Simulation summary

Crystal & Space group & System & Method & Remark & Result \\
\hline
BaCaPb & Pnma & (100) surface, 8.8 Å film & PET-OMat-S (machine-learned potential) & doubtful: the cell's symmetry or starting geometry may have kept it from a lower structure & surface energy γ 0.6 J/m² \\
Cd3 Mg1 O6 Zn2 & Pm, No. 6 & copper incorporated on the zinc sublattice (site 1 of 2), sublattice concentration 1/4 & r²SCAN+rVV10 & doubtful: it includes the strain energy of another functional's geometry & ΔE_sub 2.5 eV \\